Simulation summary

We ran GGA-PBEsol on ordered Sr0.75Ca0.25Mg2 (space group P3m1, #156) and found that its energy of mixing from SrMg2 and CaMg2 in the P63/mmc structure is 2.145 meV/atom.